monoclinic InGaAl8As4Sb6 (#6); WC (remark: doubtful: it includes the strain energy of another functional's geometry); excess enthalpy over a mechanical mixture of R3m InAl4As2Sb3 and R3m GaAl4As2Sb3 0.489 meV atom⁻¹